When the etch step (*Ge)2(*GeH)Ge(SH) + HCl(g) → (*Ge)2(*GeH)GeCl + H2S(g) (HCl replacing SH) on slab of Ge(100)-(2×1) with one SH and one H bonded to every dimer, SH lining one side of the row and H the other (at the Ge that starts bonded to S at 2.27, Ge at 2.45, Ge at 2.46 and Ge at 2.51 Å, whose 2.27 Å bond breaks, 1.28 nm² cell) is calculated with r2SCAN+rVV10, the final-state length of the newly formed Ge–Cl bond is 2.21 angstrom.